Simulation summary

r2SCAN-D4//ωB97X-D3(BJ) run on formation of the GaF2⁺/H⁻ ion pair in electron collisions with free GaHF2 molecules (remark: not checked against measurements) finished: thermodynamic energy threshold E_thr at 0 K = 11.98 eV
r2SCAN-D4//ωB97X-D3(BJ) run on gas-phase ion-pair formation e⁻ + BMe(NMe3) → B(NMe3)⁺ + CH3⁻ + e⁻ (remark: not checked against measurements) finished: thermodynamic energy threshold E_thr at 0 K = 8.86 eV
PBE0-D3(BJ)//ωB97X-D3(BJ) run on gas-phase DEA reaction FNO2 + e⁻ → FNO + O⁻ (remark: not checked against measurements) finished: thermodynamic energy threshold E_thr at 0 K = 1.76 eV
B2GP-PLYP-D3(BJ)//ωB97X-D3(BJ) run on formation of the InCl(PH3)⁺/Cl⁻ ion pair in electron collisions with free InCl2(PH3) molecules (remark: not checked against measurements) finished: thermodynamic energy threshold E_thr at 0 K = 6.80 eV
ωB97M-V//ωB97X-D3(BJ) run on gas-phase dissociative electron attachment e⁻ + InMe(OAc) → InMe⁻ + OAc (remark: not checked against measurements) finished: thermodynamic energy threshold E_thr at 0 K = 2.85 eV
CCSD(T)//ωB97X-D3(BJ) run on Cl-atom loss on electron ionization of gaseous SiFClBr2 (products: SiFBr2⁺ + Cl + 2 e⁻) (remark: not checked against measurements) finished: thermodynamic energy threshold E_thr at 0 K = 12.58 eV
ωB97M-V//ωB97X-D3(BJ) run on gas-phase dissociative ionization e⁻ + SiF3(NMe2) → SiF3⁺ + NMe2 + 2 e⁻ (remark: not checked against measurements) finished: thermodynamic energy threshold E_thr at 0 K = 13.58 eV
ωB97M-V//ωB97X-D3(BJ) run on gas-phase dissociative ionization e⁻ + AlHMeCl → AlHMe + Cl⁺ + 2 e⁻ (remark: not checked against measurements) finished: thermodynamic energy threshold E_thr at 0 K = 18.29 eV
ωB97M-V//ωB97X-D3(BJ) run on gas-phase dissociative ionization e⁻ + Ni(MeCp)H → NiH + MeCp⁺ + 2 e⁻ (remark: not checked against measurements; a ground state's spin is unsure) finished: thermodynamic energy threshold E_thr at 0 K = 10.65 eV
PBE0-D3(BJ)//ωB97X-D3(BJ) run on O-atom loss on electron ionization of gaseous SOCl (products: SCl⁺ + O + 2 e⁻) (remark: not checked against measurements) finished: thermodynamic energy threshold E_thr at 0 K = 14.33 eV
B2GP-PLYP-D3(BJ)//ωB97X-D3(BJ) run on gas-phase electron-impact dissociative ionization BCl2(NH3) + e⁻ → NH3⁺ + BCl2 + 2e⁻ (remark: not checked against measurements) finished: thermodynamic energy threshold E_thr at 0 K = 11.10 eV
CCSD(T)//ωB97X-D3(BJ) run on production of OH⁻ plus RhCl by dissociative attachment of a free electron to vapor-phase RhCl(OH) (remark: not checked against measurements) finished: thermodynamic energy threshold E_thr at 0 K = 1.30 eV
CCSD(T)//ωB97X-D3(BJ) run on dissociative electron attachment to gas-phase SiClBrI yielding SiClI⁻ + Br (remark: not checked against measurements) finished: thermodynamic energy threshold E_thr at 0 K = 0.63 eV
ωB97M-V//ωB97X-D3(BJ) run on gas-phase dissociative ionization e⁻ + SbCl2(OEt) → SbCl(OEt)⁺ + Cl + 2 e⁻ (remark: not checked against measurements) finished: thermodynamic energy threshold E_thr at 0 K = 11.08 eV
ωB97M-V//ωB97X-D3(BJ) run on gas-phase dissociative electron attachment e⁻ + InMe(hfac) → In(hfac)⁻ + CH3, hfac: hexafluoroacetylacetonato (remark: not checked against measurements) finished: thermodynamic energy threshold E_thr at 0 K = -0.88 eV
r2SCAN-D4//ωB97X-D3(BJ) run on the gas-phase dissociative ionization e⁻ + Sn(vinyl) → Sn⁺ + C2H3 + 2 e⁻ (remark: not checked against measurements) finished: thermodynamic energy threshold E_thr at 0 K = 9.76 eV
r2SCAN-D4//ωB97X-D3(BJ) run on gas-phase electron-impact dissociative ionization Pt(CO)2 + e⁻ → CO⁺ + Pt(CO) + 2e⁻ (remark: not checked against measurements) finished: thermodynamic energy threshold E_thr at 0 K = 16.13 eV
r2SCAN-D4//ωB97X-D3(BJ) run on formation of the Ir(O)H⁺/H⁻ ion pair in electron collisions with free Ir(O)H2 molecules (remark: not checked against measurements) finished: thermodynamic energy threshold E_thr at 0 K = 11.60 eV
ωB97M-V//ωB97X-D3(BJ) run on gas-phase ion-pair formation e⁻ + HfCp2(NH2)2 → HfCp(NH2)2⁺ + Cp⁻ + e⁻ (remark: not checked against measurements) finished: thermodynamic energy threshold E_thr at 0 K = 7.72 eV
B2GP-PLYP-D3(BJ)//ωB97X-D3(BJ) run on the gas-phase ion-pair formation e⁻ + ZnEt(nPr) → ZnEt⁻ + nPr⁺ (rearranged) + e⁻ (remark: not checked against measurements) finished: thermodynamic energy threshold E_thr at 0 K = 9.25 eV
ωB97M-V//ωB97X-D3(BJ) run on the gas-phase dissociative electron attachment e⁻ + IrI3 → IrI2⁻ + I (remark: not checked against measurements; includes a large, rough spin-orbit shift; a ground state's spin is unsure) finished: thermodynamic energy threshold E_thr at 0 K = -2.18 eV
ωB97M-V//ωB97X-D3(BJ) run on gas-phase dissociative ionization e⁻ + IrMe2 → IrMe + CH3⁺ + 2 e⁻ (remark: not checked against measurements) finished: thermodynamic energy threshold E_thr at 0 K = 12.34 eV
r2SCAN-D4//ωB97X-D3(BJ) run on gas-phase dissociative electron attachment e⁻ + Mo(EtCp)(CO)2(NO) → Mo(CO)2(NO)⁻ + EtCp (remark: not checked against measurements) finished: thermodynamic energy threshold E_thr at 0 K = 3.07 eV
r2SCAN-D4//ωB97X-D3(BJ) run on gas-phase ion-pair formation e⁻ + InHEt → InEt⁺ + H⁻ + e⁻ (remark: not checked against measurements) finished: thermodynamic energy threshold E_thr at 0 K = 7.68 eV
PBE0-D3(BJ)//ωB97X-D3(BJ) run on gas-phase ion-pair formation e⁻ + ReO3(OMe) → ReO2(OMe)⁺ + O⁻ + e⁻ (remark: not checked against measurements) finished: thermodynamic energy threshold E_thr at 0 K = 13.45 eV
PBE0-D3(BJ)//ωB97X-D3(BJ) run on the gas-phase dissociative ionization e⁻ + V(OiPr) → V + OiPr⁺ (rearranged) + 2 e⁻ (remark: not checked against measurements; a ground state's spin is unsure) finished: thermodynamic energy threshold E_thr at 0 K = 9.86 eV
PBE0-D3(BJ)//ωB97X-D3(BJ) run on H-atom loss on electron ionization of gaseous RuH2 (products: RuH⁺ + H + 2 e⁻) (remark: not checked against measurements; a ground state's spin is unsure) finished: thermodynamic energy threshold E_thr at 0 K = 10.77 eV
B2GP-PLYP-D3(BJ)//ωB97X-D3(BJ) run on formation of the MoBr2⁺/O⁻ ion pair in electron collisions with free MoOBr2 molecules (remark: not checked against measurements) finished: thermodynamic energy threshold E_thr at 0 K = 13.83 eV
B2GP-PLYP-D3(BJ)//ωB97X-D3(BJ) run on gas-phase dissociative ionization e⁻ + allyl → C2H3⁺ + CH2 + 2 e⁻, parent molecule: allyl radical (remark: not checked against measurements) finished: thermodynamic energy threshold E_thr at 0 K = 13.84 eV
B2GP-PLYP-D3(BJ)//ωB97X-D3(BJ) run on gas-phase dissociative electron attachment e⁻ + WF5(NEtMe) → WF5 + NEtMe⁻ (remark: not checked against measurements) finished: thermodynamic energy threshold E_thr at 0 K = 2.77 eV
PBE0-D3(BJ)//ωB97X-D3(BJ) run on gas-phase dissociative ionization e⁻ + GeEt → Ge⁺ + C2H5 + 2 e⁻ (remark: not checked against measurements) finished: thermodynamic energy threshold E_thr at 0 K = 10.23 eV
PBE0-D3(BJ)//ωB97X-D3(BJ) run on gas-phase ion-pair formation e⁻ + Si(SiMe3)F3 → Si(SiMe3)F2⁺ + F⁻ + e⁻ (remark: not checked against measurements) finished: thermodynamic energy threshold E_thr at 0 K = 10.17 eV